Computed values

Compound	Case	Functional	Remark	m$_L$ (most magnetic element) [μB]
murdochite-type Mg$_6$MnO$_8$	-0.5% uniaxial strain along [001]	DFT (PBEsol)	doubtful: the differences between the cells may be largely numerical noise or rounding	-0.016